First-principles data

Within DFT (PBEsol), neutral Ti on the In site in In₂Cu₉Ti (C2/m, monoclinic) (simulation box of 36 atoms) is found to have a mean density of states in a window of roughly ±0.4 eV centred on EF of 0.585 states/eV per atom. A Ti substitutional on Sc in InCu₂ScO₄ (C2/m, monoclinic) (1 in every 4 substituted) was studied in DFT (r2SCAN), where its M_tot per cell equals 0.938 μB and its largest single-site spin moment (m_max) equals 0.705 μB. Neutral As on the Sb site (next to 5 In and 1 Sb) in In₃AsSb₂ (Cm, monoclinic) (simulation box of 24 atoms) was studied in DFT (r2SCAN), where its mean density of states in a window of roughly ±0.4 eV centred on EF equals 0.323 states/eV per atom. Within rVV10, a Hg substitutional on Al (next to 1 In and 3 Se) in AlGa₂InSe₄ (P3m1, trigonal) (1 in every 6 substituted) is found to have a substitutional energy of 1.3 eV. Within optPBE-vdW, the CoTa₂Si₂ (100) surface (C2/m, monoclinic) (16.8 Å thick film) (remark: doubtful: it includes the strain energy of another functional's geometry) is found to have a surface energy γ of 2.5 J/m². Within DFT (r2SCAN), InGa3As4 (Pm-3m) is found to have a ρ of 6.452 g/cm^3, an average distance from each atom to its closest neighbor of 2.717 angstrom, a lattice parameter a of 5.435 angstrom, an average distance between In and its 6 nearest neighbours of 2.717 angstrom and an average distance between Ga and its 6 nearest neighbours of 2.717 angstrom. Within DFT (PBEsol), a Pb substitutional on Al in AlPd₂Ba (R3̄m, rhombohedral) (1 in every 8 substituted) is found to have a mean density of states in a window of roughly ±0.4 eV centred on EF of 0.488 states/eV per atom. the NpBr₃ (0001) surface (P6₃/m, hexagonal) (8.7 Å thick film) was studied in LDA+U, where its net magnetic moment μ equals 1.0 μB per atom. Ga₅Ge (Cmmm, orthorhombic) was studied in DFT (LDA), where its mean density of states in a window of roughly ±0.2 eV centred on EF equals 0.355 states/eV per atom. PdSiS₃ (C2/m, monoclinic) was studied in r2SCAN+rVV10, where its ΔEf equals -0.7 eV/atom. Cu₂AgPd₃ (P4/mmm, tetragonal) was studied in DFT (r2SCAN), where its mean density of states in a window of roughly ±0.4 eV centred on EF equals 0.949 states/eV per atom. Within DFT (r2SCAN), BiSnPt₂ (P6̄m2, hexagonal) is found to have a lattice parameter a of 4.256 angstrom and a lattice parameter c of 5.512 angstrom. A neutral Rh vacancy (site 3 of 3) in Rh₃Ir₂ (P1̄, triclinic) (simulation box of 30 atoms) was studied in DFT (r2SCAN), where its avg. 1NN radial relaxation around the defect (+ outward, − inward) equals -0.037 angstrom and its largest displacement magnitude among host-lattice atoms equals 0.065 angstrom. Within DFT (r2SCAN), a Cu substitutional on Ni in Ni₂YCaAs₂ (P6₃/mmc, hexagonal) (1 in every 12 substituted) is found to have a mean density of states in a window of roughly ±0.4 eV centred on EF of 0.463 states/eV per atom. The (010) surface of IrNi5 (Cm) (7.6 Å film) was studied in DFT (PBEsol), where its surface energy γ equals 2.7 J/m². A neutral Mo vacancy in MoNbS₂Se₂ (P6̄m2, hexagonal) (24-site supercell, all Δμ = 0 relative to the elemental phases) was studied in rev-vdW-DF2, where its formation energy equals 5.0 eV. the Sn₂Se₃ (001) surface (Pnma, orthorhombic) (7.1 Å thick film) was studied in hybrid DFT (HSE06), where its electron affinity equals 4.5 eV. Ga₁₃N₂ (R3̄m, rhombohedral) was studied in DFT (PBEsol), where its ΔEf equals 0.1 eV/atom. A (110) film of ZnYMgCa (around 10 angstroms thick, outermost calcium swapped out for lithium) was studied in DFT (PBEsol), where its mean density of states in a window of roughly ±0.2 eV centred on EF equals 0.812 states/eV per atom. Within DFT (r2SCAN), a Ba substitutional on Ca (4-fold site) in Ga₃Ca₅ (Fmmm, orthorhombic) (1 in every 20 substituted) is found to have a substitutional energy of 0.4 eV. the Al₄La₃Ge₂ (010) surface (C2/m, monoclinic) (8.6 Å thick film) was studied in rev-vdW-DF2 (remark: doubtful: it includes the strain energy of another functional's geometry), where its surface energy γ equals 1.2 J/m². NiCu₃Co₄P₄ (I4̄2m, tetragonal) was studied in PET-OMat-S (machine-learned potential), where its bulk modulus K equals 181 GPa. Within PET-OMat-S (machine-learned potential), EuS₂ (Immm, orthorhombic) is found to have an average volume per atom of 25 Å³/atom. MnPbLi₂Cl₆ (R3̄, rhombohedral) was studied in BEEF-vdW, where its average volume per atom equals 25 Å³/atom. A sheet of Hf3SnSe8 (P2/m) (1 layer) was studied in r2SCAN+D3(BJ), where its computed Eg (direct) equals 0.697 eV. the Ga₂Cu₃Y (101̄0) surface (P6₃/mmc, hexagonal) (3.5 Å thick film) was studied in HISS (remark: doubtful: it includes the strain energy of another functional's geometry), where its surface energy γ equals 1.4 J/m². Within DFT (r2SCAN), a neutral Ga vacancy (site 2 of 2) in AlGa₃Sb₄ (C222₁, orthorhombic) (simulation box of 32 atoms) is found to have an avg. 1NN radial relaxation around the defect (+ outward, − inward) of -0.255 angstrom and a largest displacement magnitude among host-lattice atoms of 0.276 angstrom. Within DFT (PBEsol), neutral Mn on the Ge site in MnCaGe₂O₇ (C2, monoclinic) (33-site supercell, all Δμ = 0 relative to the elemental phases) is found to have a formation energy of 0.6 eV. A Ta substitutional on Hf (13-fold site) in Pd₄Hf₃Ge₂Si₂ (C2/m, monoclinic) (1 in every 9 substituted) was studied in DFT (r2SCAN), where its lattice parameter a equals 7.878 angstrom, its b equals 13.19 angstrom, its lattice parameter c equals 3.961 angstrom, its doped-site bond distance d_avg, averaged over the 13 nearest neighbours equals 2.929 angstrom and its change in average atomic volume equals -0.575 %. Within hybrid DFT (HSE06), Sn₂CdAg₂Au₄ (Cm, monoclinic) (remark: doubtful: the cell and its end members may not have kept one structure) is found to have a mixing energy relative to Au₄Ag₂Cd₃ and Au₄Ag₂Sn₃ in the C2/m structure of 4.166 meV per atom. Within DFT (PBEsol), Mo₂VNbB₄ (Amm2, orthorhombic) is found to have a lowest zone-centre optic mode frequency (negative when imaginary) of 212.5 cm^-1. Within DFT (PBEsol), GaAu₅Sc₆ (Cmmm, orthorhombic) is found to have a bulk modulus K of 111 GPa.